Q: What does r2SCAN+rVV10 give for LaCuSb2 (space group P4/nmm, no. 129)?
A: The volume per atom is 24.8 Å3/atom.